First-principles data

SrTlPb2 (P4/mmm), wavelength: 532, thickness: 10 by PBEsol -> least plasma energy over polarisations 6.21 eV, reflectance at 532 nm 79 %, plasmonic quality −ε1/ε2 at 532 nm 1.64, lightness L* 91, redness a* 0.00, yellowness b* 1